With rVV10, we obtain for a two-dimensional (2D) nanosheet of LaH2I (P-3m1, no. 164) (layer count 1) a cleaving energy of 0.29 J m-2.
With PET-OMAD-S (machine-learned potential), we obtain for RuSnSe (P21/c) a bulk modulus K of 112 GPa.
Calculations on a (101)-oriented surface of In4Sc4Y5 (I4/m, no. 87) (8.8 Å thin film) with vdW-DF3-opt1 yield a density of states within about 0.2 eV of the Fermi energy of 1.597 states/eV per atom.
Calculations on Ti2V5W5 (P3m1) with PBEsol yield a density of states within about 0.4 eV of the Fermi energy of 1.195 states/eV per atom.